Computed values

r2SCAN with HSE06 band edges run on MnZn3 on 4H-SiC(0001) (remark: this method failed its lab check) finished: electron Schottky barrier = 1.27 eV, hole Schottky barrier = 1.86 eV
r2SCAN with HSE06 band edges run on ZrIr2 on AlGaN2(10-10) (remark: this method failed its lab check) finished: electron Schottky barrier = 1.99 eV, hole Schottky barrier = 2.20 eV
r2SCAN with HSE06 band edges run on PdSn4 on CdSe(000-1) (remark: this method failed its lab check) finished: electron Schottky barrier = 0.13 eV, hole Schottky barrier = 1.29 eV
r2SCAN+rVV10 with HSE06 band edges run on Bi(01-12)/monolayer BiOI contact (remark: this method failed a lab check: a barrier's change between two contacts, against spectra) finished: electron Schottky barrier = -0.428 eV
r2SCAN+rVV10 with HSE06 band edges run on P213 PtAl(111) on a P-3m1 Pr2O2Se(0001) substrate (remark: this method failed a lab check: a barrier's change between two metals on one substrate; 4f levels left out) finished: electron Schottky barrier = 1.81 eV, hole Schottky barrier = 1.19 eV
r2SCAN+rVV10 with HSE06 band edges run on Ru(0001)/LiAlO2(100) interface finished: electron Schottky barrier = 2.83 eV
r2SCAN+rVV10 with HSE06 band edges run on I4/mmm Pt2Si(100) on Fm-3m PbSe(100) (remark: this method failed a lab check: a barrier's change between two metals on one substrate) finished: electron Schottky barrier = -0.06 eV
r2SCAN with HSE06 band edges run on YSn3 on GaAs(110) (remark: this method failed its lab check) finished: electron Schottky barrier = 0.51 eV
r2SCAN with hybrid band edges run on GaP channel with an a-Ti0.9Zr0.1O2 dielectric (remark: a learned potential made the glass; this method failed its lab check) finished: conduction band offset (Ti0.9Zr0.1O2 minus GaP) = 0.086 eV
r2SCAN+rVV10 with HSE06 band edges run on NiAl(110)/monolayer Bi2Se3 contact (remark: the sheet didn't stay whole; this method failed a lab check: a barrier's change between two contacts, against spectra) finished: electron Schottky barrier = -0.896 eV
r2SCAN+rVV10 with HSE06 band edges run on Fm-3m Th(110) on a C2/m BiSe2(100) substrate (remark: this method failed a lab check: a barrier's change between two metals on one substrate) finished: electron Schottky barrier = 0.07 eV, hole Schottky barrier = 0.64 eV
r2SCAN+rVV10 with HSE06 band edges run on ZrN(100)/monolayer BiOBr contact (remark: this method failed a lab check: a barrier's change between two contacts, against spectra) finished: electron Schottky barrier = -0.954 eV
r2SCAN+rVV10 with HSE06 band edges run on IrO2(110)/monolayer BiOCl contact (remark: the sheet didn't stay whole; this method failed a lab check: a barrier's change between two contacts, against spectra) finished: electron Schottky barrier = 0.189 eV
r2SCAN+rVV10 with HSE06 band edges run on In(101)/LiGaO2(100) interface finished: electron Schottky barrier = 1.59 eV
r2SCAN+rVV10 with HSE06 band edges run on P63/mmc C(0001) on a Pm-3m CsPbF3(110) substrate (remark: this method failed a lab check: a barrier's change between two metals on one substrate) finished: electron Schottky barrier = 2.08 eV
r2SCAN with HSE06 band edges run on ScSi on AlGaSb2(001) (remark: this method failed a lab check: a barrier's change between two contacts on one III–V crystal; this method failed a lab check: a barrier's change between two nitrides or other such compounds on Si or Ge) finished: electron Schottky barrier = 0.41 eV, hole Schottky barrier = 0.44 eV
r2SCAN+rVV10 with HSE06 band edges run on P6/mmm LaZn5(10-10) on a P-62m CaAgAs(10-10) substrate (remark: this method failed a lab check: a barrier's change between two metals on one substrate) finished: electron Schottky barrier = -0.09 eV, hole Schottky barrier = 0.15 eV
r2SCAN with hybrid band edges run on GaN channel with an a-Ba0.9Ti0.1O1.1 dielectric (remark: a learned potential made the glass; this method failed a lab check: barrier for electrons) finished: conduction band offset (Ba0.9Ti0.1O1.1 minus GaN) = 1.218 eV
r2SCAN+rVV10 with HSE06 band edges run on Pm-3m HoRh(100) on Cmc21 Bi2SiO5(100) (remark: this method failed a lab check: a barrier's change between two metals on one substrate; 4f levels left out) finished: electron Schottky barrier = 1.23 eV
r2SCAN with HSE06 band edges run on Bi on InAlAs2(001) (remark: this method failed a lab check: a barrier's change between two contacts on one III–V crystal; this method failed a lab check: a barrier's change between two nitrides or other such compounds on Si or Ge) finished: electron Schottky barrier = 0.56 eV, hole Schottky barrier = 0.80 eV
r2SCAN+rVV10 with HSE06 band edges run on Al(110)/monolayer Bi2Se3 contact (remark: the sheet didn't stay whole; this method failed a lab check: a barrier's change between two contacts, against spectra) finished: electron Schottky barrier = -0.832 eV
r2SCAN+rVV10 with HSE06 band edges run on Fm-3m LaTe(100) on an I-43d Bi4Ge3O12(100) substrate (remark: this method failed a lab check: a barrier's change between two metals on one substrate) finished: electron Schottky barrier = 0.39 eV
r2SCAN with HSE06 band edges run on Er on Ga2AsSb(001) (remark: this method failed a lab check: a barrier's change between two contacts on one III–V crystal; this method failed a lab check: a barrier's change between two nitrides or other such compounds on Si or Ge; 4f levels left out) finished: electron Schottky barrier = 0.11 eV, hole Schottky barrier = 0.30 eV
r2SCAN with HSE06 band edges run on La2Sn5 on InGaP2(001) (remark: this method failed its lab check) finished: electron Schottky barrier = 0.18 eV, hole Schottky barrier = 1.55 eV
r2SCAN+rVV10 with HSE06 band edges run on NbSe2/monolayer PbI2 contact (remark: this method failed a lab check: a barrier's change between two contacts, against spectra) finished: electron Schottky barrier = 1.363 eV
r2SCAN+rVV10 with HSE06 band edges run on Ta(100)/monolayer BiOCl contact (remark: this method failed a lab check: a barrier's change between two contacts, against spectra) finished: electron Schottky barrier = -0.751 eV
r2SCAN+rVV10 with HSE06 band edges run on P63/mcm Sc5Si3(10-11) on a Pbca ZnSb(001) substrate (remark: this method failed a lab check: a barrier's change between two metals on one substrate) finished: electron Schottky barrier = 0.51 eV, hole Schottky barrier = 0.07 eV
r2SCAN with hybrid band edges run on 4H-SiC channel with an a-Nb2Si2O9 dielectric (remark: a learned potential made the glass; this method failed a lab check: barrier for electrons) finished: conduction band offset (Nb2Si2O9 minus 4H-SiC) = 0.53 eV
r2SCAN+rVV10 with HSE06 band edges run on Pnma IrSi(101) on Fm-3m PbSe(100) (remark: this method failed a lab check: a barrier's change between two metals on one substrate) finished: electron Schottky barrier = 0.03 eV, hole Schottky barrier = 0.13 eV
r2SCAN with HSE06 band edges run on V on In2AsP(001) (remark: this method failed a lab check: a barrier's change between two contacts on one III–V crystal; this method failed a lab check: a barrier's change between two nitrides or other such compounds on Si or Ge) finished: electron Schottky barrier = 0.15 eV, hole Schottky barrier = 0.60 eV
r2SCAN+rVV10 with HSE06 band edges run on Ir(111)/α-silicon nitride-structured Si3N4(10−10) interface finished: electron Schottky barrier = 4.46 eV
r2SCAN+rVV10 with HSE06 band edges run on C2/m Ni3Sn4(001) on a F-43m GaN(100) substrate (remark: this method failed a lab check: a barrier's change between two metals on one substrate) finished: electron Schottky barrier = 1.24 eV, hole Schottky barrier = 1.76 eV